DFT results

We ran r2SCAN on the (111) surface of NaBi2Sb3O11 (Pn-3) and found that its ionization potential is 6.77 eV.
When Ag3In8Ga (P422) is calculated with PBEsol, the density is 8.24 g/cm³, the energy above competing phases is 15 meV/atom and the states at Fermi level is 0.41 per eV per atom.
When Nb5 Pb1 Ti2 Zr2 (#123) is calculated with r2SCAN, the volume is 19.4 Å³ per atom.
We ran Boltzmann equation in PET-MAD, on a structure that the potential relaxed and DFT didn't on LiCaN (Pnma) (temperature: 300) and found that its share of the lattice thermal conductivity that is tunnelling between modes at 300 K by the Boltzmann equation in a learned potential is 9.23 %, its share of the heat-carrying phonons' scattering that is by four-phonon collisions at 300 K by the Boltzmann equation in a learned potential is 7.0 %, its free path beyond which half of the heat is carried at 300 K by the Boltzmann equation in a learned potential is 24.6 nm, its lattice thermal conductivity along a at 300 K by the Boltzmann equation in a learned potential is 4.80 W/(m K), its lattice thermal conductivity along b at 300 K by the Boltzmann equation in a learned potential is 6.83 W/(m K) and its lattice thermal conductivity along c at 300 K by the Boltzmann equation in a learned potential is 5.41 W/(m K).
We ran HSE06+D3 on SbSi3Te6 (R-3) and found that its computed least direct gap is 1.42 eV, its density is 5.34 g/cm³ and its energy above competing phases is 16 meV/atom.
We ran a learned potential, harmonic, on a structure that the potential relaxed and DFT didn't on Co2 Mo4 Si5 (#72) and found that its lowest optical phonon at Γ (negative if imaginary) by a learned potential is -88 cm⁻¹, its highest phonon at Γ without the LO shift by a learned potential is 502 cm⁻¹, its lowest phonon among the waves that double the cell (negative if imaginary) by a learned potential is -87 cm⁻¹, its most imaginary phonon (negative, or 0 if there is none) by a learned potential is -88 cm⁻¹ and its top of the phonon spectrum by a learned potential is 505 cm⁻¹.
When As6 Cd7 Si1 (#198) is calculated with r2SCAN+rVV10, the energy of formation is -0.14 eV per atom.
We ran r2SCAN on SbO2 (P42/mnm) and found that its density is 6.27 g/cm³, its energy above competing phases is 284 meV/atom, its cohesive energy is 3.92 eV/atom and its states at Fermi level is 0.30 per eV per atom. Experimentally, SbO2 (cervantite, Pna21) has a density of 6.641 g/cm³ (X-ray density). Experimentally, SbO2 (phase not stated) has a cohesive energy of 4.1853 eV per atom (0 K).
When TiOF2 (P4bm) is calculated with r2SCANh, the net moment is 0.00 μB per atom.
When LiVSe2 (P63/mmc) (temperature: 300) is calculated with Boltzmann equation in r2SCAN (remark: without scattering by spins), the mean lattice thermal conductivity at 300 K by the Boltzmann equation in r2SCAN is 6.71 W/(m K), the lattice thermal conductivity in r2SCAN at 300 K in the worst direction is 2.04 W/(m K) and the ratio of the lattice thermal conductivity in r2SCAN at 300 K in the best direction to that in the worst is 4.4.
We ran r2SCAN on As2 Ca2 Ge1 La3 N1 (#63) and found that its density is 5.48 g/cm³, its energy above competing phases is 30 meV/atom, its cohesive energy is 4.76 eV/atom and its states at Fermi level is 0.04 per eV per atom.
When C1 Nb4 P3 (#194) (spin-orbit: if heavy) is calculated with r2SCAN, the logarithmic mean energy of the phonons that couple in r2SCAN, with any correction for spin-orbit coupling is 27.8 meV and the product of λ and the phonons' mean square energy in r2SCAN, with any correction for spin-orbit coupling is 321 meV².